## CuAsTeO6 (space group P-31c, trigonal)
r²SCAN+U results
Vzz at the Cu nucleus: -1.85 ×10²¹ V/m²
EFG asymmetry parameter η at the Cu site: 0.00
abs(CQ) for Cu: 9.85 MHz
highest nuclear quadrupole resonance frequency of copper: 4.92 MHz
Vzz at the As nucleus: 2.12 ×10²¹ V/m²
EFG asymmetry parameter η at the As site: 0.00

## Ba3Tm2O5F2 (space group I4/mmm, tetragonal)
HSE06 hybrid DFT results
remark: 4f levels left out
calculated lowest direct bandgap: 5.26 eV

## NbVTe4 (space group P2/m, monoclinic)
r²SCAN+rVV10 results
shear elastic modulus: 19.0 GPa
elastic modulus (E): 47.4 GPa
Poisson's ratio σ: 0.25
crystallographic density Dx: 6.62 g/cc
bulk modulus of elasticity: 29.0 GPa
Ranganathan–Ostoja-Starzewski anisotropy index: 1.9

## PaCu4Ag (space group F-43m, cubic)
r2SCAN meta-GGA results
formation energy: -0.07 eV per atom

## Ba3Mn2ScO9 (space group P6_3/mmc, hexagonal)
r²SCAN+U results
crystallographic density Dx: 5.92 g/cc

## Rb4LiPu3O12 (space group Fmm2, orthorhombic)
r2SCAN meta-GGA results
shortest Pu–O bond length: 1.83 Å
shortest Li–O bond length: 2.02 Å
shortest Rb–O bond length: 2.96 Å

## CaTaIr2Al (space group I-4m2, tetragonal)
r2SCAN meta-GGA results
remark: metallic, and in good metals electrons carry most of the heat
κel at 300 K from the Wiedemann–Franz relation: 17 W/(m K)
ratio of bulk to shear moduli (K/G): 3.78
longitudinal speed of sound: 4.28 km/s
transverse sound velocity: 1.89 km/s
average elastic wave velocity vm: 2.13 km/s
T_Debye: 237 K
minimal lattice thermal conductivity (k_min): 0.62 W/(m K)

## Ti5Al2 (space group C2/m)
r2SCAN meta-GGA results
Ti 3d PDOS per atom integrated over occupied states: 2.9
Ti 3d-band center vs. EF (occupied states): -1.23 eV
Al 3p PDOS per atom integrated over occupied states: 2.6
Al 3p-band center vs. EF (occupied states): -2.52 eV

## NaLaPo2 (space group R-3m, rhombohedral)
r²SCAN+rVV10 shifted to the HSE06 gap results
long-wavelength refractive index: 2.75
high-frequency dielectric constant ε∞: 7.57
real refractive index (589 nm): 3.23
long-wavelength refractive-index anisotropy: 0.157
refractive-index anisotropy at 589 nm: 0.284
photon energy hν at the 1 per micron onset of direct absorption: 2.61 eV

## Si2BAs (space group I-42d, tetragonal)
r2SCAN meta-GGA results
mean Si Bader volume: 10.2 Å3
mean B Bader volume: 18.1 Å3
mean As Bader volume: 26.3 Å3

## Ba5Sr2Mg (space group Pmc2_1, orthorhombic)
r2SCAN meta-GGA results
elastic tensor component C11: 18.2 GPa
elastic tensor component C12: 7.3 GPa
elastic tensor component C13: 4.8 GPa
elastic tensor component C22: 13.4 GPa
elastic tensor component C23: 7.9 GPa
elastic tensor component C33: 15.4 GPa

## Sr5MgIn4 (space group P4/mmm, tetragonal)
r2SCAN meta-GGA results
atomic volume: 34.0 Å3/atom

## Na4TiS4 (space group P-42_1c, tetragonal)
r²SCAN shifted to the HSE06 gap results
long-wavelength refractive index: 2.05
high-frequency dielectric constant ε∞: 4.21
real refractive index (589 nm): 2.17
long-wavelength refractive-index anisotropy: 0.043
refractive-index anisotropy at 589 nm: 0.055
Abbe number (νd): 12

## YTeS (space group Immm, orthorhombic)
r²SCAN+rVV10 results
Y 4d partial density of states at the Fermi level per eV per Y atom: 0.043
Te 5s partial density of states at the Fermi level per eV per Te atom: 0.027
Te 5p partial density of states at the Fermi level per eV per Te atom: 0.29
S 3p partial density of states at the Fermi level per eV per S atom: 0.015

## SrMgZn11 (space group C2/m)
r2SCAN meta-GGA results
reflectivity for light of wavelength 450 nm: 77 %
reflectivity for light of wavelength 550 nm: 77 %
reflectivity for light of wavelength 633 nm: 77 %
reflectivity for light of wavelength 650 nm: 77 %

## BaYMgNbO6 (space group P1, triclinic)
r2SCAN meta-GGA results
conduction-band effective mass: 2.70 m0